First-principles data

amorphous HfO2 slab terminated by 6.7 F per nm², full inhibitor layer of (dimethylamino)trimethylsilane (bound by SiMe3(NMe2) + F* → C2H6N* + SiC3H9F), 1.19 nm² surface unit cell, packing density 2.5 molecules/nm² by rev-vdW-DF2//r2SCAN+rVV10 (remark: r2SCAN+rVV10 missed its lab check on layers' densities and losses; another form might fill its gaps; one patch of a glass that a learned potential made; the slab has a lower form; this layer may not form) → mean reaction energy per molecule -0.11 eV, reaction energy of putting back the most weakly held molecule 0.00 eV
gaseous MgCl(OiPr), name: chloro(isopropoxo)magnesium by ωB97M-V without VV10//ωB97X-D3(BJ) → dipole moment 1.80 D
diamond cubic Si (No. 227), H interstitial, defect charge +1, local symmetry D3d by r2SCAN → mean distance from H to 2 Si neighbours (for the defect's H, 64-site cell, one k-point) 1.578 Å, net spin moment 0 μB
gas-phase WClBr2 fragmenting into WClBr and atomic bromine by PBE0-D3(BJ)//ωB97X-D3(BJ) (remark: not checked against measurements; a ground state's spin is unsure) → bond dissociation energy at 0 K 3.82 eV
amorphous InGaZnO4 of low density (5.53 g/cm³), O atom (bonded to 1 In, 2 Ga and 1 Zn at 1.90 to 2.17 Å) (the lower in coupling of 2 such), defect-free, quenched sample 5 by HSE06 on r2SCAN geometries (remark: such values missed their lab check; a learned potential made the glass) → quadrupole coupling C_Q of ¹⁷O -2.31 MHz
substitutional Au on the Se site in freestanding 1T-PtSe2 monolayer by dielectric-dependent range-separated hybrid r2SCAN → highest stable charge 1 e, lowest stable charge -1 e
a single Cu adatom on Mo(110) with Pd in a quarter of its top layer by transition-state theory on r2SCAN+rVV10 (remark: not checked against measurements; the added element's arrangement is assumed; the prefactor is assumed, and may be tenfold off) → rate per path of exchange with a surface atom (25 °C) 0.96 s⁻¹, rate per path of exchange with a surface atom (100 °C) 290 s⁻¹, rate per path of exchange with a surface atom (250 °C) 190000 s⁻¹, rate per path of exchange with a surface atom (400 °C) 7e+06 s⁻¹
4H-SiC, Si-site Ru, energetically preferred configuration in each charge state by HSE06 (remark: not checked against measurements) → transition level above valence band (0/-1) 2.69 eV, pressure coefficient of the transition level's height above the valence band (0/-1) 6 meV/GPa, pressure coefficient of the transition level's depth below the conduction band (0/-1) -4 meV/GPa
a 5-atom Mn cluster on bare AlN(10-10), unreacted with the surface by rev-vdW-DF2 (remark: the same calculation in r2SCAN+rVV10 missed its lab check) → energy of the heaped or upright form less the flat-lying form 0.78 eV
gaseous Si(OMe)(OEt), name: ethoxo(methoxo)silicon by ωB97M-V//ωB97X-D3(BJ) → ground-state spin multiplicity 1
dried amorphous SiO2 substrate with exposed, strained silicon sites and 1.4 × 10¹⁴ free OH groups per cm², surface O atom (bonded to Si, and to Si of the adsorbate; 0.8 Å below the adsorbate-free surface's top heavy atom) beside reacted Si2H6 (split into H5Si2 (on O) and H (on Si)), θ = 0.69 nm⁻² by r2SCAN+rVV10 (remark: one small patch, and a learned potential made the glass; the surface is metastable, as it has a lower form; other products may be lower) → bond length O-Si 1.61 Å, bond length O-Si (to the adsorbate) 1.65 Å
Ag solute at the Σ5(310)[001] STGB in fcc Cu, A = 0.81 nm² per solute by r2SCAN (remark: this method missed its lab check) → segregation energy from a substitutional site in bulk Cu (negative if bound) (most stable site) -0.79 eV
gas-phase dissociative ionization e⁻ + Ru(CO)4(CNMe) → Ru(CO)4 + CNMe⁺ + 2 e⁻, CNMe: methyl isocyanide by PBE0-D3(BJ)//ωB97X-D3(BJ) (remark: not checked against measurements) → thermochemical threshold energy at 0 K 12.90 eV
chlorine at the coincidence-lattice interface between the (110) face of Mo and the (001) face of TiN, area per solute 0.84 nm², supercell with 12:10 surface cells, rotation angle 26.2°, in-plane strains in TiN of -1.9% and -4.1% by PBEsol (remark: the same calculation in r2SCAN missed its lab check; an idealized interface, with no sites tried inside the TiN; the fracture surfaces are metastable) → Rice-Wang change in the work of separation per solute atom (negative if embrittling) (solute on the Mo fracture surface) -3.59 eV
cyclo[CCHCHCHCHCH]_ad + O_ad → cyclo[CCHCHCCHCH]_ad + OH_ad on the (110) surface of W by optB88-vdW//rev-vdW-DF2 (remark: not checked against measurements) → reaction energy (each species adsorbed separately) 1.30 eV
gas-phase DI process e⁻ + HfF2(OH)2 → 2e⁻ + HfF2(OH)⁺ + OH by r2SCAN-D4//ωB97X-D3(BJ) (remark: not checked against measurements) → thermochemical threshold energy at 0 K 13.07 eV
Ga2O3 (No. 12), monoclinic β-gallia structure with a > c > b and β = 104°, sheared along [010] on (001), all other stresses zero by r2SCAN → stiffness of the softest long-wavelength acoustic wave (at 8.8% shear strain) 17.6 GPa
elementary step CH3NC(CH3)N* + * → CH3NC(CH2)N* + H* on RuAl(100) with Al termination by rev-vdW-DF2 (remark: this method missed its lab check; the program warned about an electronic state) → activation barrier from the adsorbed reactant 1.26 eV
gas-phase reaction Rh(C5Me5)(chd) + H2 → RhH(chd) + C5Me5H, chd: 1,3-cyclohexadiene by PBE0-D3(BJ) (remark: not checked against measurements; the saddle lies below the separated products; oxidative addition wasn't searched) → activation enthalpy at 298 K (one step, from separated reactants) 168.8 kJ/mol, activation entropy at 298 K and 1 bar (one step, from separated reactants) -117 J/(mol K)
a-InGaZnO (In:Ga:Zn = 1:3:6), O atom (bonded to 4 Zn; 3.83 Å from the defect) at an O vacancy (charge +2; the missing O was bonded to 1 Ga and 2 Zn; nearest metals Zn at 1.9 Å, Ga at 2.4 Å, Zn at 2.5 Å, Ga at 2.8 Å and Zn at 3.6 Å) by r2SCAN (remark: not checked against measurements; a learned potential made the glass; without the cell's charged background, about 0.2 eV higher per unit of positive charge; with the core hole its sign may differ) → initial-state O 1s binding-energy shift (relative to its element's mean in the defect-free film) 0.34 eV, initial-state O 1s binding-energy shift (relative to the same atom without the defect) -0.17 eV
reaction Ru(hfac)2* + O* → Ru(CF3C(O)CC(CF3)O)(hfac)* + OH* on Ru(0001), hfac: hexafluoroacetylacetonate by rev-vdW-DF2 (remark: this method missed its lab check) → activation barrier from the separately adsorbed reactants 2.08 eV
Cl adatom on clean Co(0001), θ = 1.19 nm⁻² by RPBE (remark: the same calculation in r2SCAN+rVV10 missed its lab check) → adsorption energy (negative if bound) -3.25 eV, adsorption energy (against half a free Cl2 molecule) -1.96 eV
AlAu (No. 11), Au self-interstitial, non-split, open-site interstitial, lowest E_f of those found, lattice angle β of 92° by PBEsol + dilute-defect thermodynamics with r2SCAN vibrations (remark: not checked against measurements) → log10 of the equilibrium concentration per lattice site at 400 °C (stoichiometric crystal) -10.6, log10 of the equilibrium concentration per lattice site at 400 °C (0.2 at.% excess Al) -12.6, log10 of the equilibrium concentration per lattice site at 400 °C (0.2 at.% excess Au) -8.5
insertion reaction Al(CH3)3 + SiH2 → Al(SiH2CH3)(CH3)2 in the gas phase by ωB97X-D3(BJ) → reaction entropy at 298 K and 1 bar -133.1 J/(mol K), zero-point contribution to the reaction enthalpy 18.3 kJ/mol
aqueous oxidation of the Si-Si bond of Si(SiH3)2(OH)-SiH3 (a cluster model of silicon) by H2O2 with H3O⁺, 3 extra waters included explicitly, relative to the preassociated etchant at 1 M, single-step oxidation path by ωB97M-V/SMD//B3LYP-D4 (remark: this method missed its lab check) → Gibbs energy of the reactant complex relative to the separated reactants (25 °C) 17.0 kJ/mol, Gibbs energy of the transition state relative to the separated reactants (2 Si-O bonds form, Si-Si breaks, O-O breaks and 3 H transfers, 25 °C) 118.5 kJ/mol, Gibbs energy of the product complex relative to the separated reactants (25 °C) -511.8 kJ/mol
filled beta-Mn-type Pd2Mo3N, after r2SCAN structural relaxation by PBEsol + Boltzmann transport with a constant mean free path (remark: the same calculation in r2SCAN missed its lab check; the mean Hall coefficient's sign depends on the scattering that is assumed) → apparent carrier density from the size of the mean Hall coefficient at 295 K 12.2 ×10²² cm⁻³, Hall mobility at 295 K per nm of mean free path 0.101 cm²/(V s)
fluorinated (0001)-oriented alpha-phase Al2O3, fluorine areal density 15.3×10¹⁴ cm⁻², reaction Al* + CH3CN(g) → Al(CH3CN)* at a top Al atom (originally bonded to 3 O and 3 F), surface area of 1.37 nm² per cell by rev-vdW-DF2//r2SCAN+rVV10 (remark: not checked against measurements; a state may be metastable) → reaction energy of the ligand's uptake 0.87 eV
glassy Ta2O5, one H2O molecule by rev-vdW-DF2 on r2SCAN+rVV10 geometries (remark: not checked against measurements; a learned potential made the glass; for the intact gas, which may also react with the glass) → solution energy at the lowest site (from the free gas, negative if bound, median over 5 cells) -0.97 eV
the second transition state in the aqueous oxidation of the Si-Ge bond of Si(OSiH3)2(GeH3)-GeH3 (a cluster model of SiGe under its native oxide) by H2O2, 3 further explicit waters, etchant at 1 mol/L, multistep oxidation; at this point: Ge-O forms, Si-Ge breaks, O-O breaks and 2 H transfers by ωB97M-V/SMD//B3LYP-D4 → Si-Ge Wiberg bond order (bond to the leaving group) 0.64, intrinsic atomic orbital charge on the central Si 1.26 e, intrinsic atomic orbital charge on the leaving Ge 0.07 e
rock-salt LaSe, after r2SCAN structural relaxation by HSE06 + Boltzmann transport with a constant mean free path (remark: not checked against measurements; without dispersion, so weakly bound layers or chains may lie too far apart) → transverse orbital magnetoresistance Δρ/ρ (averaged over three axes, with field times mean free path at 100 T nm) 0.26 %, transverse orbital magnetoresistance Δρ/ρ (averaged over three axes, with field times mean free path at 1000 T nm) 5.5 %, longitudinal orbital magnetoresistance Δρ/ρ (averaged over three axes, with field times mean free path at 100 T nm) 0.20 %, longitudinal orbital magnetoresistance Δρ/ρ (averaged over three axes, with field times mean free path at 1000 T nm) 2.0 %
clean TiN(100) surface, Si atom (bonded to 4 Cl, and to N of the surface) of intact adsorbed SiCl4, θ = 0.86 nm⁻² by RPBE ΔSCF on r2SCAN+rVV10 geometries (remark: its lab check passed, but had no case like this; at best metastable, as a reacted form is lower) → core-level Si 2p3/2 binding energy (from the Fermi level, calibrated to one measured line) 101.84 eV
a-Si3N4 with an areal density of 4.3 per nm² for NH2 and 4.3 per nm² for NH, dicarbonyl(methylcyclopentadienyl)(nitrosyl)molybdenum adsorbed, A = 1.16 nm² per cell by HSE06-D3(BJ)//r2SCAN+rVV10 (remark: not checked against measurements; one patch of a glass that a learned potential made; the slab has a lower form) → molecular adsorption energy (negative if bound) -1.00 eV